Computed values

DFT-HSE06 run on O vacancy decorated with NH near the interface of amorphous HfO2 on amorphous In2O3, 1.3 Å into the a-In2O3 from interface 1 (remark: one site in one model; one charge is only metastable; the glass itself may hold the carrier; the passivant doesn't stay bonded at the defect; the defect moves or rebonds away from this site; an unsure charge correction; its depth differs with its charge; this method missed its lab check) finished: +5/0 trap level above the valence band edge of amorphous In2O3 = 2.07 eV